{"formula": "Sn3Ge5", "sg": "Pmm2", "xc": "DFT-LDA", "near-Fermi-level density of states (DOS, window half-width ≈ 0.4 eV) [states/eV per atom]": 0.086}
{"formula": "La2Zn4InGa3", "sg": "P-4m2", "xc": "DFT (PBEsol)", "near-Fermi-level density of states (DOS, window half-width ≈ 0.4 eV) [states/eV per atom]": 0.294}
{"formula": "Ca2VIr3", "sg": "P63/mmc", "xc": "r2SCAN meta-GGA", "near-Fermi-level density of states (DOS, window half-width ≈ 0.4 eV) [states/eV per atom]": 0.672}
{"formula": "Cd6NiPtAu4", "sg": "I4/mmm", "xc": "SCAN", "near-Fermi-level density of states (DOS, window half-width ≈ 0.4 eV) [states/eV per atom]": 0.337}
{"formula": "ZrTi2TaN4", "sg": "P2/m", "case": "carbon substituting for nitrogen (C_N) (next to 2 Ta, 3 Ti and 1 Zr), 1 out of 16", "xc": "BEEF-vdW", "near-Fermi-level density of states (DOS, window half-width ≈ 0.4 eV) [states/eV per atom]": 0.400}
{"formula": "Cu3ZnF8", "sg": "Cm", "xc": "LDA+U", "near-Fermi-level density of states (DOS, window half-width ≈ 0.4 eV) [states/eV per atom]": 0.001, "largest on-site spin moment [Bohr magnetons]": 0.838}
{"formula": "Ta3Mo", "sg": "Pmma", "xc": "r2SCAN meta-GGA", "near-Fermi-level density of states (DOS, window half-width ≈ 0.4 eV) [states/eV per atom]": 0.921}
{"formula": "SrFeB", "sg": "P4/nmm", "case": "lanthanum substituting for strontium (La_Sr), 1 out of 8", "xc": "HSE06 hybrid DFT", "near-Fermi-level density of states (DOS, window half-width ≈ 0.4 eV) [states/eV per atom]": 0.359, "spin polarization near the Fermi level [%]": 6.25, "net magnetic moment of the simulation cell (spin only) [Bohr magnetons]": 11.42, "largest on-site spin moment [Bohr magnetons]": 1.616}
{"formula": "TiFe4Au", "sg": "F-43m", "xc": "DFT (PBEsol)", "near-Fermi-level density of states (DOS, window half-width ≈ 0.4 eV) [states/eV per atom]": 0.988, "spin polarization near the Fermi level [%]": -22.13, "largest on-site spin moment [Bohr magnetons]": 1.820}
{"formula": "LaNi6Cu6", "sg": "C2/m", "case": "Co substituting for Ni (12-fold site), 1 in 12", "xc": "DFT (PBEsol)", "near-Fermi-level density of states (DOS, window half-width ≈ 0.4 eV) [states/eV per atom]": 0.883, "spin polarization near the Fermi level [%]": -14.10, "largest on-site spin moment [Bohr magnetons]": 1.254}
{"formula": "beta-diniobium carbide", "case": "tin substituting for niobium (Sn_Nb), 1 out of 18", "xc": "r2SCAN+SOC", "remark": "doubtful: the average over energy may be far from the value at the Fermi level itself, and can even change the other way", "near-Fermi-level density of states (DOS, window half-width ≈ 0.4 eV) [states/eV per atom]": 0.432}
{"formula": "Pt9Li2Ag", "sg": "P-3m1", "xc": "DFT (PBEsol)", "near-Fermi-level density of states (DOS, window half-width ≈ 0.4 eV) [states/eV per atom]": 0.686, "E_mix (ref. Pt3Ag and Pt3Li, both Pm-3m) [meV per atom]": 9.760}
{"formula": "C15 NbCr2", "case": "vanadium substituting for niobium, 1 out of 8", "xc": "DFT (PBEsol)", "near-Fermi-level density of states (DOS, window half-width ≈ 0.4 eV) [states/eV per atom]": 1.145}
{"formula": "MoPd4", "sg": "I4/m", "case": "neutral antisite palladium on the molybdenum sublattice (Pd_Mo), 30-atom host supercell", "xc": "r2SCAN meta-GGA", "near-Fermi-level density of states (DOS, window half-width ≈ 0.4 eV) [states/eV per atom]": 0.812}
{"formula": "TiFe3C", "sg": "Pm-3m", "case": "neutral antisite titanium on the iron sublattice (Ti_Fe), 35-atom host supercell", "xc": "HSE06 hybrid DFT", "near-Fermi-level density of states (DOS, window half-width ≈ 0.4 eV) [states/eV per atom]": 0.192}
{"formula": "Au2Al", "sg": "Pnma", "xc": "MS-B86bl", "near-Fermi-level density of states (DOS, window half-width ≈ 0.4 eV) [states/eV per atom]": 0.221}
{"formula": "Sr2MgIr4Ge3", "sg": "P-4m2", "case": "neutral germanium vacancy (V_Ge) (5-fold site), 30-atom host supercell", "xc": "r2SCAN meta-GGA", "near-Fermi-level density of states (DOS, window half-width ≈ 0.4 eV) [states/eV per atom]": 0.378}
{"formula": "Pd2B", "sg": "Pnnm", "case": "Cd substituting for Pd, 1 in 16", "xc": "DFT (PBEsol)", "near-Fermi-level density of states (DOS, window half-width ≈ 0.4 eV) [states/eV per atom]": 0.247}
{"formula": "tantalum", "sg": "P6_3/mmc", "case": "zirconium on a lattice site (Zr_Ta) (16-fold site), 1 out of 36", "xc": "r2SCAN meta-GGA", "near-Fermi-level density of states (DOS, window half-width ≈ 0.4 eV) [states/eV per atom]": 0.800}
{"formula": "Ti4Ta3NbC8", "sg": "P-1", "xc": "r2SCAN meta-GGA", "near-Fermi-level density of states (DOS, window half-width ≈ 0.4 eV) [states/eV per atom]": 0.290}
{"formula": "Cu2HgSnS2Te2", "sg": "Fmm2", "case": "silver substituting for mercury (Ag_Hg), 1 out of 4", "xc": "DFT (PBEsol)", "near-Fermi-level density of states (DOS, window half-width ≈ 0.4 eV) [states/eV per atom]": 0.279}
{"formula": "Zr10CrSb4As", "sg": "C2", "case": "neutral native antimony interstitial (Sb_i), 32-atom host supercell", "xc": "r2SCAN meta-GGA", "near-Fermi-level density of states (DOS, window half-width ≈ 0.4 eV) [states/eV per atom]": 0.694}
{"formula": "Pt2Al3", "sg": "P-3m1", "case": "tungsten substituting for aluminum (W_Al) (11-fold site), 1 out of 27", "xc": "r2SCAN meta-GGA", "near-Fermi-level density of states (DOS, window half-width ≈ 0.4 eV) [states/eV per atom]": 0.216}
{"formula": "Ru3IrCo3", "sg": "P3m1", "case": "iron substituting for cobalt (Fe_Co) (site 6 of 6), Fe doping level: 5.56%", "xc": "r2SCAN meta-GGA", "near-Fermi-level density of states (DOS, window half-width ≈ 0.4 eV) [states/eV per atom]": 0.955, "spin polarization near the Fermi level [%]": -15.46, "net magnetic moment of the simulation cell (spin only) [Bohr magnetons]": 34.35, "largest on-site spin moment [Bohr magnetons]": 3.004}
{"formula": "CrNi2", "sg": "I4/mmm", "case": "neutral antisite nickel on the chromium sublattice (Ni_Cr), 27-atom host supercell", "xc": "HSE06 hybrid DFT", "near-Fermi-level density of states (DOS, window half-width ≈ 0.4 eV) [states/eV per atom]": 0.715}
{"formula": "V2GaC MAX phase", "case": "bromine substituting for carbon (Br_C), 1 out of 8", "xc": "DFT (PBEsol)", "near-Fermi-level density of states (DOS, window half-width ≈ 0.4 eV) [states/eV per atom]": 0.669}
{"formula": "Rh2PdSb", "sg": "I4/mmm", "xc": "HSEsol", "near-Fermi-level density of states (DOS, window half-width ≈ 0.4 eV) [states/eV per atom]": 0.640}
{"formula": "Sr3Mg3In8", "sg": "Immm", "case": "Y substituting for Sr (17-fold site), 11.1% Y", "xc": "HSE06 hybrid DFT", "near-Fermi-level density of states (DOS, window half-width ≈ 0.4 eV) [states/eV per atom]": 0.318}
{"formula": "Ag3O", "sg": "P-31m", "case": "neutral oxygen vacancy (V_O), 24-atom host supercell", "xc": "DFT (PBEsol)", "near-Fermi-level density of states (DOS, window half-width ≈ 0.4 eV) [states/eV per atom]": 0.159}
{"formula": "ZrNi2Si2", "sg": "I4/mmm", "xc": "r2SCAN+rVV10", "near-Fermi-level density of states (DOS, window half-width ≈ 0.4 eV) [states/eV per atom]": 0.583}
{"formula": "CrMn3S6", "sg": "R-3", "case": "lead substituting for manganese (Pb_Mn) (site 2 of 2), 1 out of 9", "xc": "DFT-LDA", "near-Fermi-level density of states (DOS, window half-width ≈ 0.4 eV) [states/eV per atom]": 0.683, "spin polarization near the Fermi level [%]": 1.04, "net magnetic moment of the simulation cell (spin only) [Bohr magnetons]": 19.83, "largest on-site spin moment [Bohr magnetons]": 3.719}
{"formula": "Ti2Ru3Ni2Al3", "sg": "P4mm", "case": "neutral Ni vacancy (next to 8 Al, 4 Ni and 2 Ru), 40-atom cell", "xc": "optB88-vdW", "near-Fermi-level density of states (DOS, window half-width ≈ 0.4 eV) [states/eV per atom]": 0.469}